clean Si(001)-2×1, band of the antisymmetric Ge-H stretch of GeH2 bonded to Ge (one mode per cell) at the reacting site after the step Ge2H6(g) → Ge2H5* + H* (at neighbouring atoms of two dimers in one row (bare Si and bare Si)), 2.4 nm² cell by DFT-PBEsol (remark: not checked against measurements; the product may have lower forms) -> per-cell infrared absorption intensity for light polarized normal to the surface 0.7 km/mol
amorphous SiO2 with 4.1 OH per nm², band of the symmetric C-H stretch of CH3 bonded to Si (2 modes per cell) at the reacting site after the step O-H* + SiMe3(NMe2) → O-SiMe2(NMe2)* + CH4, 1.5 nm² cell by DFT-PBEsol (remark: not checked against measurements; one small patch, and a learned potential made the glass; the product may have lower forms; rough, from few k-points) -> per-cell infrared absorption intensity summed over x and y in the surface plane 810 km/mol